| Crystal | Case | Functional | Remark | W 4f7/2 binding energy (referenced to the Fermi level, calibrated to one measured line) [eV] | W 4f7/2 CLS relative to the substrate component [eV] |
|---|---|---|---|---|---|
| W(110) slab with a p(2×1) array of O adatoms in threefold-coordinated hollows (½ monolayer) | surface W atom (bonded to O and 10 W, and to O of the adsorbate; 1.2 Å below the adsorbate-free surface's top heavy atom) beside the adsorbed product of the step MeOH → OMe* + H* (MeOH dissociates at a bond to H), surface coverage 0.88 nm⁻² | RPBE ΔSCF on r²SCAN+rVV10 geometries | its lab check passed, but had no case like this; the product may have lower forms | 31.70 | 0.31 |